DFT results

formula  symmetry  case  functional  remark  conduction band minimum below the vacuum level [eV]
orthorhombic K₅H₄F (100) surface  Immm  7.8 Å thick  HISS  -  0.6
CaTlTeI  -  Br substituting for I in a sheet, 1 in 9  r2SCAN+D3(BJ)  doubtful  3.5
tetragonal MoGeO₄ (110) surface  I4₁md  6.8 Å thick  MS1  -  4.8
orthorhombic HgZn₄Te₅ (100) surface  Imm2  8.7 Å thick  HSE06 hybrid DFT  -  3.4
rhombohedral HfTiNi₂Si₂ (112̄0) surface  R3m  4.0 Å thick  r2SCAN meta-GGA  -  3.8
rhombohedral Hf₃TiS₈  R3̄m  two-dimensional crystal, 2 monolayers  HSEsol+SOC  -  5.4
BaCaAsF  -  (101) thin film, around 8 Å in thickness, indices relative to the ordered structure's axes, outermost Ca exchanged for Pb  DFT (PBEsol)  -  2.8
CsRbO  R3m  (11-20) surface, 4.1 Å film  MGGAC  -  0.6